r2SCAN+rVV10 predicts that GaN:Mg,W (37.5 and 12.5 cat%, respectively), layered hexagonal structure with the layers fixed flat (stress-free, one quasi-random Ga24Mg18W6N48 cell) (remark: an electronic state is unsure) has an average Bader charge of Ga of 1.67 e, an average Bader charge of Mg of 1.71 e, an average Bader charge of W of 2.51 e and an average Bader charge of N of -1.79 e.

r2SCAN+rVV10 predicts that antipolar orthorhombic (Pbca) Hf0.5Zr0.5O2 doped with 12.5 cat.% Ga, charge-compensated by oxygen vacancies on 3.12% of the O sites (clamped to the polar phase's (111) plane at +2% biaxial strain, in its own lowest orientation, one quasi-random Hf14Zr14Ga4O62 cell) has an average Bader charge of Ga of 2.00 e, an average Bader charge of Hf of 2.72 e, an average Bader charge of Zr of 2.69 e and an average Bader charge of O of -1.35 e.

r2SCAN+rVV10 gives B1-phase GaN with Sr occupying 4.17% and Sn occupying 4.17% of cation sites (stress-free, one quasi-random Ga44Sr2Sn2N48 cell) an average Bader charge of Ga of 1.73 e, an average Bader charge of Sn of 2.21 e, an average Bader charge of Sr of 1.43 e and an average Bader charge of N of -1.74 e.